Simulation summary

LDA predicts that tetragonal Nb2YLaO8 (I-4) (remark: doubtful: it includes the strain energy of another functional's geometry) has a formation energy referenced to the I41/a phases of YNbO4 and LaNbO4 of 14.43 meV per atom.